Task: estimate the HSE06 result for hexagonal Nd2O3.
Answer: density ρ 7.25 g/cm³ and E_hull (compound itself excluded from the hull) 27 meV/atom
Measurements on it find a density of 7.24 g/cm³ (hexagonal, 298 K).

Task: estimate the r2SCAN result for the Ba-Ag-Ga compound BaAgGa6 in #123.
Answer: density ρ 6.54 g/cm³, E_hull (compound itself excluded from the hull) 1 meV/atom, cohesion energy 3.06 eV per atom and N(E_F) 0.28 per eV per atom

Q: What does r2SCAN give for the Ti-V-Mn compound TiV2Mn in #71?
A: The density ρ is 6.45 g/cm³, the E_hull (compound itself excluded from the hull) is 54 meV/atom, the cohesion energy is 4.38 eV per atom and the N(E_F) is 1.00 per eV per atom.

Q: What does r2SCAN give for calcium iron nitride (Ca9Fe2N8) in #12?
A: The density ρ is 2.98 g/cm³, the E_hull (compound itself excluded from the hull) is 63 meV/atom and the cohesion energy is 4.38 eV per atom.

Q: What does HSE06 give for telluronevskite (Bi3TeSe2) in #164?
A: The density ρ is 7.64 g/cm³ and the E_hull (compound itself excluded from the hull) is 12 meV/atom.

Q: What does r2SCAN give for the Ta-Mn compound TaMn3 in #225?
A: The density ρ is 9.63 g/cm³, the E_hull (compound itself excluded from the hull) is 134 meV/atom, the cohesion energy is 4.34 eV per atom and the N(E_F) is 0.79 per eV per atom.

Task: estimate the r2SCAN result for Hf3Ni4Sb4 in I-42m.
Answer: density ρ 9.59 g/cm³ and cohesion energy 5.02 eV per atom

Task: estimate the r2SCAN result for K2WO4 in C2/m.
Answer: density ρ 4.24 g/cm³, E_hull (compound itself excluded from the hull) -105 meV/atom and cohesion energy 5.38 eV per atom
Experiment gives it a density of 4.208 g/cm³ (monoclinic).

Q: What does r²SCAN+rVV10 give for Sc4As3S in #65?
A: The density ρ is 4.62 g/cm³, the E_hull (compound itself excluded from the hull) is 3 meV/atom, the cohesion energy is 5.41 eV per atom and the N(E_F) is 0.23 per eV per atom.

Task: estimate the r2SCAN result for bismuth magnesium oxide (Bi4MgO9) in #13.
Answer: density ρ 8.38 g/cm³, E_hull (compound itself excluded from the hull) 68 meV/atom and cohesion energy 3.90 eV per atom

Q: What does HSE06 give for cesium praseodymium cadmium telluride (CsPrCdTe3) in #63?
A: The density ρ is 5.24 g/cm³ and the E_hull (compound itself excluded from the hull) is -12 meV/atom.
Measurements on it find a density of 5.515 g/cm³ (orthorhombic, calculated from X-ray cell).

Q: What does r2SCAN give for cesium silver telluride (CsAg5Te4) in #13?
A: The density ρ is 6.66 g/cm³, the E_hull (compound itself excluded from the hull) is 58 meV/atom, the cohesion energy is 2.68 eV per atom and the N(E_F) is 0.49 per eV per atom.

Q: What does r2SCAN give for the V-Ga compound V8Ga in #139?
A: The density ρ is 6.49 g/cm³, the E_hull (compound itself excluded from the hull) is 35 meV/atom, the cohesion energy is 4.54 eV per atom and the N(E_F) is 0.97 per eV per atom.

Q: What does r2SCAN give for PdIrO4 in P2/m?
A: The density ρ is 9.39 g/cm³, the E_hull (compound itself excluded from the hull) is -20 meV/atom, the cohesion energy is 4.48 eV per atom and the N(E_F) is 0.12 per eV per atom.

Q: What does r²SCAN+rVV10 give for InSbTe3 in #160?
A: The density ρ is 5.86 g/cm³, the E_hull (compound itself excluded from the hull) is 39 meV/atom and the cohesion energy is 2.83 eV per atom.

Q: What does r²SCAN+rVV10 give for Pr3GeN in Pm-3m?
A: The density ρ is 6.93 g/cm³, the E_hull (compound itself excluded from the hull) is 101 meV/atom and the N(E_F) is 0.54 per eV per atom.